DFT results

Formula	Space group	Case	expt.	Method	Electron affinity (EA) [eV]
Ni2InSbO6	R3	(11-20) surface, ending in O over O, O and Ni2InSb, from the bulk band edges	-	r2SCAN+U	5.40
CoNbO₄ (cobalt niobium oxide)	C2/m	(100)-oriented surface, top layer O, then Nb, from the bulk band edges	-	r2SCAN+U	7.62
GaSbS₃(111) slab	Pnma	top layer S, then Sb, S and S, from the bulk band edges	-	hybrid DFT (HSE06)	4.58
MgCdSeS(101̄4) slab	R3m	top layer Mg, then S, from the bulk band edges	-	hybrid DFT (HSE06)	3.46
stannite-type Cu₂FeGeSe₄(001) slab	-	top layer a half-occupied layer of Cu, then 2 Se, from the bulk band edges	-	hybrid DFT (HSE06)	4.10
BaCuO₂ (barium copper oxide)	Cmcm	(110)-oriented surface, top layer Ba, then O, from the bulk band edges	-	DFT (r2SCAN)	1.49
AgGaTeS(221) slab	Cc	top layer AgS, then AgGa₂Te₂S, from the bulk band edges	-	hybrid DFT (HSE06)	4.12
cryolite-type Na₃GaF₆(010) slab	-	top layer F, then F, from the bulk band edges	-	DFT (r2SCAN)	2.27
PbBPO₅(101̄0) slab	P3₁21	top layer O, then O and PbP, from the bulk band edges	-	DFT (r2SCAN)	3.27
Ag2W2O7	P-1	(011) surface, ending in Ag over O, from the bulk band edges	-	DFT (r2SCAN)	4.04
CsTl	Fddd	(010) surface, ending in CsTl over Cs4Tl4, from the bulk band edges	-	DFT (r2SCAN)	1.63
BaTi4(PO4)6	R-3	(0001) surface, ending in Ti over 3 O, from the bulk band edges	-	DFT (r2SCAN)	1.72
Li₂Nb₄O₁₁ (lithium niobium oxide)	C2/m	(401̄)-oriented surface, top layer O, then Li (out of LiO), a half-occupied layer of Nb, 2 O, O (out of LiO) and Nb, from the bulk band edges	-	r2SCAN+rVV10	4.43
BiScO3	C2/c	(110) surface, ending in half a plane of Sc over O, from the bulk band edges	-	DFT (r2SCAN)	2.14
thortveitite-type Mn₂As₂O₇(010) slab	-	top layer Mn, then 2 O, from the bulk band edges	-	hybrid DFT (HSE06)	3.41
Sb₄(P₂Se₆)₃(104̄) slab	P2₁/c	top layer Se, then Se and Se, from the bulk band edges	-	hybrid DFT (HSE06)	4.09
CuTaS₃ (copper tantalum sulfide)	Pnma	(001)-oriented surface, top layer 2 S, then Ta, from the bulk band edges	-	DFT (r2SCAN)	5.15
MnSb₂O₆(0001) slab	P3̄1m	top layer a half-occupied layer of Mn, then 3 O, from the bulk band edges	-	r2SCAN+U	4.55
SnC₂O₄(101̄) slab	C2/c	top layer O, then O and C, from the bulk band edges	-	hybrid DFT (HSE06)	3.79
monoclinic HfO₂(101̄) slab	-	top layer O, then Hf, from the bulk band edges	HfO2 (phase not stated): electron affinity 2.7 eV	hybrid DFT (HSE06)	1.86
SrMgCoF6	P-31c	(10-11) surface, ending in F over F and Mg, from the bulk band edges	-	hybrid DFT (HSE06)	1.75
C₄₀H₂₆K₂O₈(100) slab	C2/c	top layer a half-occupied layer of KH, then O, from the bulk band edges	-	r2SCAN+rVV10	1.69
YAg₃P₂S₈(110) slab	C2/c	top layer AgS, then Ag and S, from the bulk band edges	-	DFT (r2SCAN)	3.12
Ba₃Ga₂ZrO₈ (barium gallium zirconium oxide)	P3̄m1	(112̄2)-oriented surface, top layer Ga, then BaO, from the bulk band edges	-	DFT (r2SCAN)	0.32